Q: What does r2SCAN+rVV10 give for a surface Mo atom (bonded to 10 Mo, and to N and Si of the adsorbate; 0.2 Å above the adsorbate-free surface's top heavy atom; one of 2 alike) beside reacted SiH2(NHtBu)2 (split into C8H21N2Si (on Mo) and H (on Mo)) on bare (110)-oriented molybdenum surface (0.65 nm⁻² coverage) (remark: other products may be lower)?
A: The minimum Mo–Mo bond length is 2.69 Å, the maximum Mo–Mo bond length is 3.24 Å, the Mo(surface)-N(adsorbate) bond distance is 2.53 Å and the Mo(surface)-Si(adsorbate) bond distance is 2.86 Å.